Simulation summary

Al2 C4 Ta3 Ti3 (space group P-3m1, #164) by PET-MAD-S 1.6 (machine-learned potential) => B_0 168 GPa
Nb4 Pt1 (space group Fmmm, #69) by PET-OMat-S (machine-learned potential) => B_0 184 GPa
AuSbAs2 (space group I-42d) by MACE-MPA-0 (machine-learned potential) => B_0 55 GPa
Ga4 N2 P1 Sb1 (space group Pm, #6) by HSE06 => B_0 102 GPa
Cd2 Fe3 Si1 (space group R-3m, #166) by PBEsol => B_0 145 GPa
Ge1 Ru3 Si3 Zr2 (space group Amm2, #38) by MACE-MPA-0 (machine-learned potential) => B_0 182 GPa
Al1 In1 Sc1 (space group F-43m, #216) by SevenNet-l3i5 (machine-learned potential) => B_0 73 GPa
inverse Heusler Mn2FeAl (space group F-43m, #216) by PBEsol (remark: doubtful) => B_0 175 GPa